S (space group P212121, #19) was studied in r²SCAN+rVV10, where its bulk modulus B equals 10 GPa. Experimentally, S (orthorhombic, Fddd) has a bulk modulus of 7.7 GPa.
Within r²SCAN+rVV10, C4H6O2N2 (space group Pc, #7) is found to have a m_h* (5° from c) of 1.8 m₀, a b-axis hole mass m_h,b of 6.5 m₀ and a hole eff. mass (5° from bc-plane normal) of 14 m₀.